First-principles data

a Gd$_2$Ti$_2$O$_7$(1 1 0) slab [C2/m, No. 12] (outermost layer O, subsurface O and Gd) was studied in r²SCAN, where its moment within spheres of topmost atoms (Gd) equals 6.81 μB.
a SrRuO$_3$(1 1 0) slab [C222$_1$, No. 20] (outermost layer Sr, subsurface O) was studied in r²SCAN, where its moment within spheres of topmost atoms (Ru) equals 0.75 μB.
a NiTa$_3$S$_6$(0001) slab [P6$_3$22, No. 182] (outermost layer a half-occupied layer of Ni, subsurface 3 S) was studied in r²SCAN, where its moment within spheres of topmost atoms (Ni) equals 0.75 μB.
Within r²SCAN, a FeV$_2$S$_4$(1 1 0) slab [C2/m, No. 12] (outermost layer S, subsurface V) is found to have a moment within spheres of topmost atoms (V) of 1.11 μB and a moment within spheres of topmost atoms (Fe) of 3.29 μB.
Within r2SCAN+rVV10, a Co(C$_4$H$_6$N$_8$)(N$_3$)$_2$(0 1 $\bar{1}$) slab [P$\bar{1}$, No. 2] (outermost layer HN$_3$, subsurface CHN$_3$) is found to have a moment within spheres of topmost atoms (Co) of 2.45 μB.
an AgIrSbO$_6$(10$\bar{1}$0) slab [P$\bar{3}$1c, No. 163] (outermost layer Sb (out of IrSb), subsurface a half-occupied layer of O, a half-occupied layer of O, Ir (out of IrSb) and Ag$_2$O$_4$) was studied in r²SCAN, where its moment within spheres of topmost atoms (Ir) equals 0.90 μB.
a Ti$_2$VIn(1 0 0) slab [P4/mmm, No. 123] (outermost layer a half-occupied layer of Ti, subsurface VIn) was studied in r²SCAN, where its moment within spheres of topmost atoms (Ti) equals 1.12 μB.
Within r²SCAN, a CeCr$_2$Al$_{20}$(1 1 0) slab [Fd$\bar{3}$m, No. 227] (outermost layer a half-occupied layer of CrAl, subsurface 2 Al) is found to have a moment within spheres of topmost atoms (Cr) of 3.39 μB.
Within r²SCAN, the (101) surface of V3Cr2Ga [P4/mmm] (ending in VCr over VGa) is found to have a moment within spheres of topmost atoms (Cr) of 3.07 μB and a moment within spheres of topmost atoms (V) of 2.07 μB.
Within r²SCAN, the (10-1) surface of La2ScCrS6 [P21/c] (ending in S over S and S) is found to have a moment within spheres of topmost atoms (Cr) of 2.63 μB.
a Mn$_2$CoGe(0 1 0) slab [Imm2, No. 44] (outermost layer Mn$_2$CoGe, subsurface Mn$_2$CoGe) was studied in r²SCAN, where its moment within spheres of topmost atoms (Mn) equals 3.95 μB and its moment within spheres of topmost atoms (Co) equals 1.62 μB.
Within r2SCAN+U, the (101) surface of FeIn3Ti2O10 [P21] (ending in O over 2 O) is found to have a moment within spheres of topmost atoms (Fe) of 3.79 μB.